Simulation summary

Formula	System	Theory	Remark	Result
a-SiO$_{2}$ slab with 4.1 surface OH per nm²	reaction O-H* + HfCl4 → O-HfCl3* + HCl at a full inhibitor layer of (dimethylamino)trimethylsilane (bound by SiMe3(NMe2) + H* → SiC3H9* + C2H7N; 2.8 per nm²), 1.45 nm² slab cell, gas phase at 10 Pa	transition-state theory on optB88-vdW//r²SCAN+rVV10	not checked against measurements; one patch of a glass that a learned potential made; the slab has a lower form; with estimated vibrations	Arrhenius E$_{a}$ of the reaction from the adsorbed state at 250 °C 1.20 eV; log10 k$_{fwd}$ (k$_{fwd}$ in s⁻¹, adsorbed reactant) at 250 °C 0.0; log10 of the reverse rate constant in s⁻¹ at 250 °C 6.7; lg of the reactive collision probability at the surface at 250 °C -11.2
amorphous Si3N4 with 4.3 NH2 and 4.3 NH per nm², carrying the product of Mo(PhEt)2 → Mo(PhEt)* + PhEt	reaction Mo(PhEt)* + H2 → Mo(H2)* + PhEt (with further changes of bonds, with the co-reactant's H-H bond parted), 1.16 nm² slab cell, gas phase at 10 Pa	transition-state theory on r²SCAN+rVV10	not checked against measurements; a lower path may exist; its edge-sharing tetrahedra may be unusually reactive; one patch of a glass that a learned potential made; other bonds change too; the precursor's own reaction is doubtful; the saddle covers only part of the step; the slab has a lower form	Arrhenius E$_{a}$ of the reaction from the adsorbed state at 250 °C 1.56 eV; log₁₀ of the Arrhenius prefactor for the surface reaction starting from the adsorbed state, in s⁻¹, at 250 °C 11.6; log10 k$_{fwd}$ (k$_{fwd}$ in s⁻¹, adsorbed reactant) at 250 °C -3.4; log10 of the reverse rate constant in s⁻¹ at 250 °C 1.8; lg of the reactive collision probability at the surface at 250 °C -16.5